DFT results

Remeika phase La$_3$Co$_4$Sn$_{13}$ was studied in r²SCAN, where its Co NQCC (absolute value) equals 24.6 MHz and its highest NQR transition frequency for Co equals 5.27 MHz.
Within r²SCAN, ScHfGa$_2$ (space group Amm2, #38) is found to have a resistivity–mean free path product along the worst axis of 30.4 ×10⁻¹⁶ Ω m².
Within r²SCAN, SrMg (space group Pm-3m) is found to have a CIE L* of 82, an a* of -7, a b* of 2 and a CIELAB chroma C* of 7.
La$_2$Mn$_3$IrSi$_4$ (space group P-4m2, #115) was studied in r²SCAN, where its average volume of lanthanum atoms by Bader partitioning equals 20.8 Å³, its average volume of manganese atoms by Bader partitioning equals 13.7 Å³, its average volume of iridium atoms by Bader partitioning equals 23.4 Å³ and its average volume of silicon atoms by Bader partitioning equals 19.0 Å³.
RbKHgCl$_4$ (space group P2$_1$/m, #11) was studied in HSE06, where its theoretical E$_g$ (direct) equals 4.11 eV, its theoretical band gap including spin-orbit coupling equals 4.10 eV and its theoretical direct gap E$_g$,dir with spin-orbit coupling included equals 4.10 eV.
Within r²SCAN, CoPt$_6$Cu (space group Fm-3m, #225) is found to have a shortest Co–Pt distance of 2.73 angstrom and a shortest Pt–Cu distance of 2.73 angstrom.
Within r2SCAN+rVV10, CsK$_3$S$_2$ (space group P-4m2, #115) is found to have a shortest K–S distance of 3.21 angstrom and a shortest Cs–S distance of 3.35 angstrom.
NbAsSe$_5$ (space group P2$_1$/m, #11) was studied in r2SCAN+rVV10, where its plasma frequency ω$_p$ equals 1.76 eV, its Fermi-surface rms average of v$_F$ equals 3.07 ×10⁵ m/s, its product of electrical resistivity ρ and carrier mean free path λ equals 52.2 ×10⁻¹⁶ Ω m², its lowest plasma frequency ω$_p$ equals 0.80 eV, its maximum plasma frequency equals 2.71 eV and its ρλ product along the best axis equals 23.1 ×10⁻¹⁶ Ω m².